{"formula": "ordered Sn0.2Si0.3Ge0.5", "sg": "I-4m2", "xc": "MS2", "theoretical lowest direct band-gap energy E_dir [eV]": 0.424}